DFT results

hcp Lu by PBEsol => electronic density of states near the Fermi level (within about 0.2 eV) 1.736 states/eV per atom, ⟨vF⟩ 2.954 10⁵ m/s
BP, (101̄0) slab, about 8 Å thick, with In for the outermost B by RPBE => electronic density of states near the Fermi level (within about 0.2 eV) 0.360 states/eV per atom